| formula | case | theory | remark | result |
|---|---|---|---|---|
| aqueous cleavage of the B-O bond of B(OH)2-OSi(OH)3 (a cluster model of borosilicate glass) by F⁻ with NH4⁺ | associative mechanism, 3 additional explicit waters, preformed etchant complex at 1 mol/L | LC-ωPBE-D3(BJ)/SMD//B3LYP-D4 | this method missed its lab check; the change with temperature is unreliable | log10(k_Eyring/s⁻¹) per bond at 80 °C with 1 mol/L pre-associated etchant 1.4 |
| the aqueous cleavage of the Ge-H bond of Ge(SiH3)2F-H (a cluster model of SiGe) by HF2⁻ | 3 further explicit waters, etchant at 1 mol/L, direct path with no adduct | ωB97M-V/C-PCM//B3LYP-D4 | this method missed its lab check; the change with temperature is unreliable; ωB97M-V's barriers for Ge and SiGe are far above those from measured etch rates | log10 of the per-bond transition state theory rate in s⁻¹ at 80 °C in 1 M etchant -6.7 |
| aqueous etch step in which water breaks the Si-O bond of the Ga-silicate cluster Si(OH)3-OGa(OH)2(H2O) with the aid of H3PO4 | associative attack at 1 molar etchant, with 3 more water molecules included explicitly | ωB97M-V/C-PCM//B3LYP-D4 | this method missed its lab check; the change with temperature is unreliable; the metal has fewer neighbors than in many solids, so may react far more easily than its film; the metal may hold too few waters; forms with a further bridge, which can be much lower, were left out | log10 of the per-bond transition state theory rate in s⁻¹ at 80 °C in 1 M etchant 1.5; log10 of the per-bond transition state theory rate in s⁻¹ at 160 °C in 1 M etchant 1.5 |
| aqueous oxidation of the Si-H bond of Si(OSiH3)(SiH3)2-H (a cluster model of silicon's native oxide) by H2O2 | 3 additional explicit water molecules, 1 M etchant, stepwise oxidation | ωB97M-V/C-PCM//B3LYP-D4 | this method missed its lab check; the change with temperature is unreliable | log10 of the per-bond transition state theory rate in s⁻¹ at 80 °C in 1 M etchant -8.9 |
| Ge–Si bond cleavage in Ge(SiH3)(OH)2-SiH3 (a cluster model of SiGe) by HF2⁻ in aqueous solution | associative attack at 1 molar etchant, with 2 more water molecules included explicitly | r2SCAN-D4/SMD//B3LYP-D4 | this method missed its lab check; the change with temperature is unreliable; ωB97M-V's barriers for Ge and SiGe are far above those from measured etch rates | log10 of the per-bond transition state theory rate in s⁻¹ at 80 °C in 1 M etchant -7.9 |
| the aqueous cleavage of the B-O bond of B(OH)2-OB(OH)2 (a cluster model of B2O3) by F⁻ | 3 further explicit waters, etchant at 1 mol/L, associative path | r2SCAN-D4/SMD//B3LYP-D4 | this method missed its lab check; the change with temperature is unreliable | log10 of the per-bond transition state theory rate in s⁻¹ at 80 °C in 1 M etchant 2.4 |
| the aqueous cleavage of the Si-H bond of Si(OSiH3)3-H (a cluster model of silicon's native oxide) by water | 3 further explicit waters, in pure water, associative path | LC-ωPBE-D3(BJ)/SMD//B3LYP-D4 | this method missed its lab check; the change with temperature is unreliable | log10 of the pseudo-first-order Eyring rate constant per bond in s⁻¹ at 80 °C in pure water -5.4; log10 of the pseudo-first-order Eyring rate constant per bond in s⁻¹ at 160 °C in pure water -3.7 |
| the aqueous cleavage of the Ga-O bond of [Ga(H2O)5-OH2]³⁺ by water | 3 further explicit waters, in pure water, water exchange | r2SCAN-D4/SMD//B3LYP-D4 | this method missed its lab check; the change with temperature is unreliable; continuum solvation is poor at so high a charge; ωB97M-V's barriers on metals are below measured ones | log10 of the pseudo-first-order Eyring rate constant per bond in s⁻¹ at 80 °C in pure water 5.4; log10 of the pseudo-first-order Eyring rate constant per bond in s⁻¹ at 160 °C in pure water 6.7 |
| Si–N bond-breaking reaction of Si(NH2)2(OH)-NHSiH3 (a cluster representing silicon nitride) with HF and HCl in water | associative mechanism, 3 additional explicit waters, preformed etchant complex at 1 mol/L | PBE0-D3(BJ)/SMD//B3LYP-D4 | this method missed its lab check; the change with temperature is unreliable; probably overstates the barrier, as another protonated group would leave first; ωB97M-V's Si-N barriers are far below those from measured etch rates | log10(k_Eyring/s⁻¹) per bond at 80 °C with 1 mol/L pre-associated etchant 6.6 |
| aqueous-phase hydrolysis of the In-Sb linkage by water in the InCl2(H2O)-SbH2 cluster representing InSb | hydrolysis pathway, in pure water, 3 extra water molecules treated explicitly | LC-ωPBE-D3(BJ)/SMD//B3LYP-D4 | this method missed its lab check; the change with temperature is unreliable; the metal has fewer neighbors than in many solids, so may react far more easily than its film; the metal may hold too few waters; ωB97M-V's barriers on metals are below measured ones | log10 of the pseudo-first-order Eyring rate constant per bond in s⁻¹ at 80 °C in pure water -3.5; log10 of the pseudo-first-order Eyring rate constant per bond in s⁻¹ at 160 °C in pure water -2.1 |
| HF attack on Si(OH)3-CH2SiH3 (a cluster representing SiC or SiCO) in water leading to Si–C cleavage | with 2 extra water molecules treated explicitly, 1 mol L⁻¹ etchant, via a dissociative pathway | ωB97M-V/C-PCM//B3LYP-D4 | this method missed its lab check; the change with temperature is unreliable | log10 of the per-bond transition state theory rate in s⁻¹ at 80 °C in 1 M etchant -12.9 |
| aqueous-phase peracetic acid oxidation of the Si-Ge bond in a Si(GeH3)(OH)2-GeH3 cluster representing SiGe | 3 additional explicit water molecules, 1 M etchant, stepwise oxidation | LC-ωPBE-D3(BJ)/SMD//B3LYP-D4 | this method missed its lab check; the change with temperature is unreliable; ωB97M-V's barriers for Ge and SiGe are far above those from measured etch rates | log10 of the per-bond transition state theory rate in s⁻¹ at 80 °C in 1 M etchant -1.5 |
| cleavage of the Si-N bond in Si(NH2)2F-NH2 (a Si3N4 model cluster) by aqueous F⁻ | associative attack at 1 molar etchant, with 3 more water molecules included explicitly | PBE0-D3(BJ)/SMD//B3LYP-D4 | this method missed its lab check; the change with temperature is unreliable; ωB97M-V's Si-N barriers are far below those from measured etch rates | log10 of the per-bond transition state theory rate in s⁻¹ at 80 °C in 1 M etchant -1.0 |
| the aqueous cleavage of the Si-N bond of Si(OH)3-NH2 (a cluster model of silicon nitride) by OH⁻ | 1 further explicit water, etchant at 1 mol/L, associative path | r2SCAN-D4/SMD//B3LYP-D4 | this method missed its lab check; the change with temperature is unreliable; with so few waters the separated reactants lie too high, so the etchant seems too reactive; ωB97M-V's Si-N barriers are far below those from measured etch rates | log10 of the per-bond transition state theory rate in s⁻¹ at 80 °C in 1 M etchant 5.7 |
| the aqueous cleavage of the Ge-H bond of Ge(OH)3-H by F⁻ | 3 further explicit waters, etchant at 1 mol/L, associative path | PBE0-D3(BJ)/SMD//B3LYP-D4 | this method missed its lab check; the change with temperature is unreliable; ωB97M-V's barriers for Ge and SiGe are far above those from measured etch rates | log10 of the per-bond transition state theory rate in s⁻¹ at 80 °C in 1 M etchant -8.9 |
| cleavage of the Si–N bond of Si(NH2)2-NH in cyclic Si(NH2)2NH(SiH2NH), a cluster model for silicon nitride, by aqueous OH⁻ | associative attack at 1 molar etchant, with 3 more water molecules included explicitly | DLPNO-CCSD(T)/CBS//B3LYP-D4 plus ωB97M-V/SMD solvation | this method missed its lab check; the change with temperature is unreliable; ωB97M-V's Si-N barriers are far below those from measured etch rates | log10 of the per-bond transition state theory rate in s⁻¹ at 80 °C in 1 M etchant 2.3 |
| the aqueous cleavage of the Si-O bond of Si(OSiH3)2(CH3)-OSiH3 (a cluster model of a low-k organosilicate) by NH3 | 3 further explicit waters, etchant at 1 mol/L, associative path | r2SCAN-D4/SMD//B3LYP-D4 | this method missed its lab check; the change with temperature is unreliable | log10 of the per-bond transition state theory rate in s⁻¹ at 80 °C in 1 M etchant -8.1 |
| oxidative attack by aqueous H2O2 on the Ge–H bond of the Ge model cluster Ge(GeH3)2F-H | 3 additional explicit water molecules, 1 M etchant, stepwise oxidation | r2SCAN-D4/SMD//B3LYP-D4 | this method missed its lab check; the change with temperature is unreliable; ωB97M-V's barriers for Ge and SiGe are far above those from measured etch rates | log10 of the per-bond transition state theory rate in s⁻¹ at 80 °C in 1 M etchant -4.0 |
| H2SO4-aided reaction of Si(NH2)3-NHSiH3 (SiN cluster model) with liquid water to break the Si-N bond | associative mechanism, 3 additional explicit waters, preformed etchant complex at 1 mol/L | PBE0-D3(BJ)/SMD//B3LYP-D4 | this method missed its lab check; the change with temperature is unreliable; probably overstates the barrier, as another protonated group would leave first; another path, with a much lower barrier, may be taken instead; ωB97M-V's Si-N barriers are far below those from measured etch rates | log10(k_Eyring/s⁻¹) per bond at 80 °C with 1 mol/L pre-associated etchant 6.5; log10(k_Eyring/s⁻¹) per bond at 160 °C with 1 mol/L pre-associated etchant 7.7 |
| aqueous cleavage of the Zn-O bond of Zn(OH)(H2O)2-OZn(OH)(H2O)2 (a cluster model of an oxide of In, Ga, Zn or Sn, such as IGZO or ITO) by HF with H3O⁺ | 3 extra explicit H2O, [preassociated etchant] = 1 M, via initial coordination of the entering group to the metal | ωB97M-V/C-PCM//B3LYP-D4 | this method missed its lab check; the change with temperature is unreliable; the metal has fewer neighbors than in many solids, so may react far more easily than its film; the metal may hold too few waters; ωB97M-V's barriers on metals are below measured ones; forms with a further bridge, which can be much lower, were left out | log10(k_Eyring/s⁻¹) per bond at 80 °C with 1 mol/L pre-associated etchant 9.9 |
| Si–O bond cleavage in Si(OH)F2-OSiH3 (a cluster model of SiO2) by F⁻ in aqueous solution | associative attack at 1 molar etchant, with 3 more water molecules included explicitly | PBE0-D3(BJ)/SMD//B3LYP-D4 | this method missed its lab check; the change with temperature is unreliable | log10 of the per-bond transition state theory rate in s⁻¹ at 80 °C in 1 M etchant 2.2 |
| aqueous cleavage of the Si-N bond of Si(OSi(OH)3)(OH)2-NHSiH3 (a cluster model of nitride with silica on it) by HF with H3O⁺ | associative mechanism, 3 additional explicit waters, preformed etchant complex at 1 mol/L | PBE0-D3(BJ)/SMD//B3LYP-D4 | this method missed its lab check; the change with temperature is unreliable; ωB97M-V's Si-N barriers are far below those from measured etch rates | log10(k_Eyring/s⁻¹) per bond at 80 °C with 1 mol/L pre-associated etchant 6.7 |
| splitting of the silicon model compound SiH2(OH)-Si(OH)3 at the Si-Si bond by the F⁻ anion in water | associative attack at 1 molar etchant, with 3 more water molecules included explicitly | LC-ωPBE-D3(BJ)/SMD//B3LYP-D4 | this method missed its lab check; the change with temperature is unreliable | log10 of the per-bond transition state theory rate in s⁻¹ at 80 °C in 1 M etchant -3.6 |
| the aqueous cleavage of the Si-Si bond of SiH3-SiH3 (a cluster model of silicon) by OH⁻ | 3 further explicit waters, etchant at 1 mol/L, associative path | LC-ωPBE-D3(BJ)/SMD//B3LYP-D4 | this method missed its lab check; the change with temperature is unreliable | log10 of the per-bond transition state theory rate in s⁻¹ at 80 °C in 1 M etchant 3.0 |